Simulation summary

According to WC, a neutral Si vacancy (next to 5 Si, 2 Ti, 2 W and 1 Zr) in ZrTiW2Si8 (C222) (24-atom cell) has a DOS near EF (about ±0.4 eV) of 0.330 states/eV per atom.